Computed values

[DFT-r2SCAN] CaIrCu [Imma], neutral Ca monovacancy (V_Ca): change in total cell magnetization due to one vacancy = -0.75 μ_B
[r2SCAN+rVV10] Ta3Nb2 [I4/mmm], (001) surface: surface energy = 2.84 J/m^2
[DFT-r2SCAN] V3Mn2Ru [P4/mmm], (111) surface: surface energy = 2.58 J/m^2
[DFT-r2SCAN] Zr(SO4)2 [Pnma]: enthalpy of formation = -2.04 eV per atom; vs observed: formation enthalpy -2217.1 kJ/mol, or -2.089 eV/atom (298 K)
[r2SCAN+rVV10] Mg3ZnTe4 [P-4m2]: total magnetic moment per atom = 0.00 μB per atom
[DFT-HSE06] CdAl4Sb4S [Cm]: calculated VBM–CBM gap = 0.06 eV
[DFT-r2SCAN] MgFe2PdO6 [R3]: maximum on-site magnetic moment = 3.79 μ_B, magnetization = 0.00 T, magnetic energy difference ΔE = E_other − E_FM (lowest-energy other order) = -40 meV per magnetic atom
[DFT-r2SCAN] SrCa11(O2)6F12 [P1]: shear modulus = 43 GPa, tensile modulus = 112 GPa
[DFT-r2SCAN] BaSi2O5 [Cmce]: enthalpy of formation = -3.02 eV per atom; vs observed: BaSi2O5 (Pnma): formation enthalpy -609 kcal/mol, or -3.301 eV/atom (298 K)
[DFT-r2SCAN] Li2MgGeO4 [Pc]: position of the hole polaron level relative to the valence band edge = 2.31 eV, self-trapping energy E_ST of a hole = 0.91 eV
[RPBE] HgIn4As4Se [R3m], (11-20) surface (remark: on (11−20), C nearest to In, O to As and In): final-state energy E_FS for CO2 dissociation (adjacent fragments, RPBE) = 1.75 eV
[DFT-r2SCAN] Sr8Cu4Al28C [Pmm2], spin polarization neglected: density = 3.30 g/cm^3, E_coh per atom = 3.56 eV per atom, total density of states (TDOS) at E_F = 0.30 per eV per atom
[DD-r2SCANH with spin-orbit coupling] Ga10Si2O19 [Pm]: calculated VBM–CBM gap = 6.27 eV
[DFT-r2SCAN] SrWO4 [P4/nbm]: volume per atom = 14.6 Å³/atom
[r2SCAN+rVV10] GaTeBr [Pnnm]: density = 4.98 g/cm^3, energy relative to competing phases = -48 meV atom⁻¹, E_coh per atom = 3.01 eV per atom; vs observed: GaTeBr (phase not stated): density 4.83 g/cm³
[DFT-r2SCAN] Pd7In3 [C2/m]: bulk modulus B = 153 GPa